* Li₂PuCl₆ [No. 136]: r2SCAN size of the spin moment per plutonium atom with spin-orbit interaction included 3.67 μ_B, total spin mag. moment incl. SO coupling 3.84 μB per formula unit
* LaRh₂Cu₄ [No. 139]: r²SCAN + spin-orbit coupling magnetocrystalline anisotropy constant -4.90 MJ/m³, E_MAE -1.6 meV per magnetic atom, spin magnetization 0.14 T
* W2RuIr [Pmma]: r2SCAN interband ε2 averaged over 800–2500 nm 22
* Ca₃SnS₄ [No. 123]: r²SCAN + spin-orbit coupling spin splitting ΔEVB 0.00 meV, linear spin-splitting coefficient for holes 0.00 eV Å, conduction band spin-splitting energy 0.00 meV, coefficient α of the linear-in-k spin splitting in the conduction band 0.00 eV Å